Cs5AuI4 [I4/mmm]; r2SCAN; hole conductivity effective mass (directional harmonic mean): 1.513 m_e